DFT results

TiAl7 [P2/m] by HISS -> average DOS within approximately ±0.4 eV of the Fermi level 0.354 states/eV per atom
BaAg2HfSe4 [I222] by DFT (PBEsol) -> harmonic average of the effective mass of holes over crystal directions 0.276 m₀, G_H 9.02 GPa, Young's modulus E in the Hill approximation 24.95 GPa, ν_H 0.384, longitudinal wave velocity of the polycrystalline aggregate 2.704 km/s
Zr2C [P-3m1] by DFT (r2SCAN) -> theoretical band-gap energy 0.00 eV
Sn4S7O [R3m] by DFT (PBEsol) (remark: doubtful) -> harmonic average of the effective mass of holes over crystal directions 0.961 m₀
BaMg2Ag2Ga2(11-20) surface [R-3m], 11.3 Å thick by BLYP (remark: doubtful: it includes the strain energy of another functional's geometry) -> surface energy per unit area 0.55 J/m²
Ta3Mn3Co3Al2Ga [Imm2] by DFT (PBEsol) -> mean atomic volume 12.7 A^3/atom
KTlCl2 [P4/mmm] by DFT (r2SCAN) -> theoretical maximum bandgap in the neighbourhood of the Fermi energy 2.597 eV, theoretical energy of the lowest unoccupied state relative to the highest occupied state 2.597 eV
TlCr5S8 [C2/m], neutral Cr vacancy (site 2 of 3), 28-atom cell by HSEsol (remark: not the ground state; doubtful: a reported test of magnetic order or of stability may not show what is said of it) -> total spin magnetic moment of the cell 24 μB, max. atomic spin moment m_s 2.969 μB
UPtIn [P-62m] by DFT (PBEsol) -> enthalpy of formation -0.36 eV atom⁻¹
BaLaPd2Ga2 [P-3m1], gold substituting for palladium (Au_Pd), on 1 of 8 sublattice sites by MACE-MPA-0 (machine-learned potential) -> substitutional energy 0.14 eV
Mn2Fe3Pd [C2/m], (010) surface, 3.5 Å film by DFT (PBEsol) -> average DOS within approximately ±0.2 eV of the Fermi level 1.202 states/eV per atom, spin polarization near the Fermi level -56.51 %, max. atomic spin moment m_s 3.684 μB
CsLiHgSe2 [I-4m2], zinc substituting for lithium (Zn_Li), on 1 of 5 sublattice sites by hybrid DFT (HSE06) (remark: doubtful: it includes the strain energy of another functional's geometry) -> substitutional energy 2.20 eV
BaGdO3(10-10) surface [R-3c], 3.6 Å thick by hybrid DFT (HSE06) (remark: doubtful: the cells may differ in a second way, such as a distortion that only some of them made, so their differences needn't come from the stated change) -> theoretical band-gap energy 0.76 eV
Mg2RhIn3 [Pmma], neutral magnesium-on-indium antisite (Mg_In) (8-fold site), supercell size: 24 atoms, reference: pure elements by DFT (PBEsol) -> defect formation enthalpy ΔH_f 0.24 eV
Nb2NiGe2 [C2/m] by DFT (r2SCAN) -> average DOS within approximately ±0.2 eV of the Fermi level 0.267 states/eV per atom
Fr2PdH6 [Fm-3m] by HISS+SOC -> theoretical lowest direct bandgap 4.666 eV, harmonic average of the effective mass of holes over crystal directions 1.285 m₀
Ca2TiGeO6 [I4/m] by B3PW91 -> theoretical band-gap energy 4.93 eV
CaScZnGa(110) surface [F-43m], 4.9 Å thick by r2SCAN+SOC -> average DOS within approximately ±0.2 eV of the Fermi level 0.658 states/eV per atom
Ga5PAs2Sb2 [I-4m2], (100) surface, 8.2 Å film by hybrid DFT (HSE06) -> CBM depth below vacuum 3.87 eV
Ca3Au2Zn2Sb4 [P-3m1] by DFT (r2SCAN) -> average DOS within approximately ±0.4 eV of the Fermi level 0.096 states/eV per atom
TlSbF6 [C2/m], (100) surface, 7.6 Å film by DFT (PBEsol) -> surface energy per unit area 0.05 J/m²
NbRhAl2 [P4/mmm] by OFR2 (remark: doubtful: it includes the strain energy of another functional's geometry) -> enthalpy of formation -0.70 eV atom⁻¹
InGaP2 [Cm], neutral indium self-interstitial (In_i), supercell size: 32 atoms, reference: pure elements by AM05 (remark: doubtful: it includes the strain energy of another functional's geometry) -> defect formation enthalpy ΔH_f 3.48 eV
Ti4SiC2S [P-6m2], neutral Si vacancy, 32-atom cell, from the pure elements by optB88-vdW (remark: doubtful: it includes the strain energy of another functional's geometry) -> defect formation enthalpy ΔH_f 1.89 eV
Hg3Zn2Se2Te3 [Cm] by hybrid DFT (HSE06) -> theoretical maximum bandgap in the neighbourhood of the Fermi energy 0.439 eV, theoretical energy of the lowest unoccupied state relative to the highest occupied state 0.439 eV
Ti4RuNi3 [P4/mmm], platinum substituting for nickel (Pt_Ni) (site 2 of 3), on 1 of 12 sublattice sites by GAM -> average DOS within approximately ±0.4 eV of the Fermi level 1.281 states/eV per atom
BaAuIn3 [I4mm] by MACE-MPA-0 (machine-learned potential) -> bulk modulus K 38 GPa
MgPd4Sn2(0001) surface [R-3m], 14.5 Å thick by HISS -> vacuum work function 4.42 eV
NiAs-type IrSb(11-20) surface, 12.0 Å thick by optB86b-vdW -> vacuum work function 5.00 eV
PtPd4Bi [C2/m], lead substituting for bismuth (Pb_Bi), on 1 of 6 sublattice sites by DFT (r2SCAN) -> average DOS within approximately ±0.4 eV of the Fermi level 0.747 states/eV per atom
MgAg14Al [Amm2], neutral silver-site vacancy (V_Ag) (site 2 of 7), 32 atoms/cell by AM05 (remark: doubtful) -> average DOS within approximately ±0.4 eV of the Fermi level 0.311 states/eV per atom
Mo2Re2S7Se [Pm], neutral molybdenum-site vacancy (V_Mo) (next to 5 S and 1 Se), 24 atoms/cell by HSE06+D3(BJ) -> average DOS within approximately ±0.4 eV of the Fermi level 0.313 states/eV per atom